Simulation summary

Q: What does DFT-PBE give for alpha-aluminium trifluoride (space group R-3c)?
A: The theoretical density is 3.000 g cm⁻³, the ⟨d_NN⟩ is 1.822 Å, the unit cell dimension a is 5.053 Å, the c is 12.61 Å and the mean separation ⟨d⟩ between aluminum and its 6 closest neighbors is 1.822 Å.
In experiments on it, the density is 3.07 g/cm³ (288 to 298 K) and a = 4.92 Å (hexagonal).

Task: estimate the DFT-PBEsol result for indium gallium scandium nitride (In3GaSc2N6) (space group Cm).
Answer: theoretical density 5.683 g cm⁻³, ⟨d_NN⟩ 2.058 Å, unit cell dimension a 18.13 Å, length of lattice vector b 3.461 Å, c 5.479 Å and lattice angle β of the conventional cell 90.13 deg

Q: What does DFT-PBEsol give for TiNb5CrWC4 (space group Pm)?
A: The theoretical density is 8.552 g cm⁻³, the ⟨d_NN⟩ is 2.104 Å, the unit cell dimension a is 4.827 Å, the length of lattice vector b is 3.044 Å, the c is 10.53 Å and the lattice angle β of the conventional cell is 91.28 deg.

Q: What does DFT-PBE give for Pb4O2SeTe (space group P2/m)?
A: The theoretical density is 9.021 g cm⁻³, the ⟨d_NN⟩ is 2.798 Å, the unit cell dimension a is 7.063 Å, the length of lattice vector b is 4.101 Å, the c is 7.183 Å and the lattice angle β of the conventional cell is 109.2 deg.

Q: What does DFT-PBE give for NaLiTiCoO4 (space group Cm)?
A: The theoretical density is 4.101 g cm⁻³, the ⟨d_NN⟩ is 2.044 Å, the unit cell dimension a is 10.39 Å, the length of lattice vector b is 2.969 Å, the c is 5.306 Å and the lattice angle β of the conventional cell is 96.98 deg.

Task: estimate the DFT-r2SCAN result for Hf4Zr2CN5 (space group Cm).
Answer: theoretical density 11.42 g cm⁻³, ⟨d_NN⟩ 2.248 Å, unit cell dimension a 10.72 Å, length of lattice vector b 3.224 Å, c 9.110 Å and lattice angle β of the conventional cell 115.3 deg

Q: What does DFT-PBE give for Zr4O4TeS3 (space group R3)?
A: The theoretical density is 5.454 g cm⁻³, the ⟨d_NN⟩ is 2.283 Å, the unit cell dimension a is 8.327 Å, the c is 9.927 Å, the mean separation ⟨d⟩ between sulfur and its 11 closest neighbors is 2.978 Å and the mean separation ⟨d⟩ between tellurium and its 11 closest neighbors is 3.074 Å.

Q: What does DFT-PBE give for scandium aluminum gallium oxide (Sc2AlGaO6) (space group R3)?
A: The theoretical density is 4.405 g cm⁻³, the ⟨d_NN⟩ is 1.964 Å, the unit cell dimension a is 5.151 Å, the c is 13.91 Å, the mean separation ⟨d⟩ between aluminum and its 6 closest neighbors is 1.954 Å and the mean separation ⟨d⟩ between gallium and its 6 closest neighbors is 2.041 Å.

Q: What does DFT-PBE give for Cd2In2AlGaO8 (space group C2/m)?
A: The theoretical density is 6.252 g cm⁻³, the ⟨d_NN⟩ is 2.044 Å, the unit cell dimension a is 10.90 Å, the length of lattice vector b is 6.466 Å, the c is 6.195 Å and the lattice angle β of the conventional cell is 124.3 deg.

Task: estimate the DFT-PBEsol result for scandium aluminum gallium oxide (ScAlGa2O6) (space group R3).
Answer: theoretical density 5.149 g cm⁻³, ⟨d_NN⟩ 1.926 Å, unit cell dimension a 5.025 Å, c 13.60 Å, mean separation ⟨d⟩ between aluminum and its 6 closest neighbors 1.928 Å and mean separation ⟨d⟩ between scandium and its 6 closest neighbors 2.105 Å

Q: What does DFT-r2SCAN give for AlB5O (space group C2/m)?
A: The theoretical density is 2.663 g cm⁻³, the ⟨d_NN⟩ is 1.646 Å, the unit cell dimension a is 8.920 Å, the length of lattice vector b is 5.629 Å, the c is 5.427 Å and the lattice angle β of the conventional cell is 117.4 deg.

Task: estimate the DFT-PBEsol result for Al3BP4 (space group P-43m).
Answer: theoretical density 2.491 g cm⁻³, ⟨d_NN⟩ 2.160 Å, unit cell dimension a 5.238 Å, mean separation ⟨d⟩ between aluminum and its 4 closest neighbors 2.352 Å and mean separation ⟨d⟩ between boron and its 4 closest neighbors 2.045 Å